First-principles data

Q: What does PBEsol give for a neutral As vacancy in B2AsSb [R3m] (28-atom cell)?
A: The net spin magnetisation per cell is 1 Bohr magnetons and the maximum local spin moment is 0.147 Bohr magnetons.